First-principles data

We ran r2SCAN+D3(BJ) on β-BeO (+1.5% uniaxial strain along [100]) (remark: without LO-TO splitting) and found that its top zone-centre optical mode is 1000 1/cm. Experiment gives unstrained BeO (bromellite, P63mc) a highest zone-centre phonon of 1097 cm⁻¹ (Raman).
We ran DFT-r2SCAN on Hg2ZnSeTe2 in Imm2 (-1.2% uniaxial strain along [100]) (remark: without LO-TO splitting) and found that its top zone-centre optical mode is 179 1/cm.
When AlPS4 in I-4 (+1.5% biaxial strain in the (001) plane) is calculated with DFT-r2SCAN (remark: without LO-TO splitting), the top zone-centre optical mode is 545 1/cm.
We ran PET-OMAD-S (machine-learned potential) on In4AlN5 (indium aluminum nitride) in R3m (remark: without LO-TO splitting) and found that its top zone-centre optical mode is 737 1/cm.